First-principles data

With HISS, we obtain for a Sb dopant on a Pt site in B20 AlPt in P213 (site fraction 1/16) a N(E) within ~0.4 eV of EF of 0.186 states/eV per atom.
With r2SCAN+rVV10, we obtain for Mn substituting for Fe (site 2 of 4) in Fe7Co in P-6m2 (14.3% Mn) (remark: doubtful: the cells may be in different spin or electronic states, so their differences needn't come from the stated change) a N(E) within ~0.4 eV of EF of 1.284 states/eV per atom.
With PET-OMat-S (machine-learned potential), we obtain for Pd2SbSr in Pmmn a volume of 24 Å3/atom.
Calculations on the (110) surface of CoMoTaTi in F-43m (4.3 Å thin film) with N12 (remark: doubtful) yield a N(E) within ~0.2 eV of EF of 0.954 states/eV per atom.